- Ag₄Cu(0001) surface (R3̄m, rhombohedral), 11.4 Å film: DFT (r2SCAN) mean distance to the nearest neighbour 2.753 Å, distance between the film's outermost nuclei 9.054 Å, shortest distance between two atoms 2.683 Å